r2SCAN gives an O atom (bonded to 2 In and 1 Ga; 2.98 Å from the defect) at interstitial H (charge -1; as H on metal; nearest metals Zn at 1.8 Å, In at 1.9 Å, In at 2.8 Å, Ga at 2.8 Å and In at 3.1 Å) in a-InGaZnO<sub>4</sub> at a low density of 5.24 g/cm³ (remark: not checked against measurements; a learned potential made the glass; usually not the lowest form at this charge; without the cell's charged background, about 0.2 eV higher per unit of positive charge; with the core hole its sign may differ) a ΔE<sub>B</sub>(O 1s, initial state) with respect to the pristine-film O average of -0.42 eV and a ΔE<sub>B</sub>(O 1s, initial state) with respect to the same site in the defect-free cell of 0.27 eV.